DFT results

Task: estimate the hybrid DFT (HSE06) result for a Cu-for-Y substitution (Cu$_{Y}$) in bixbyite Y$_{2}$O$_{3}$ (charge +1, spin 1/2, on the Y site with 6 O at a mean 2.28 Å, about C1 symmetry, nucleus: Y with 6 O at 2.20 to 2.29 Å, 2.27 Å from the atom with the most spin) (remark: hardly checked against measurements for such a metal; the isotropic part lacks core polarization).
Answer: smallest-magnitude principal value of the ⁸⁹Y hyperfine tensor 7.79 MHz, intermediate-magnitude principal component of A(⁸⁹Y) 8.14 MHz and ⁸⁹Y hyperfine A-tensor eigenvalue of largest magnitude 8.46 MHz